{"compound": "Fr2SiO3", "space_group": "C2/m, monoclinic", "method": "GGA-PBEsol", "density [g/cm³]": 6.60, "energy relative to competing phases [meV atom⁻¹]": 16}
{"compound": "ZrCdTl2", "space_group": "P4/mmm, tetragonal", "method": "r2SCAN meta-GGA", "density [g/cm³]": 11.15, "cohesive energy per atom [eV/atom]": 2.79, "N(E_F) [per eV per atom]": 0.37}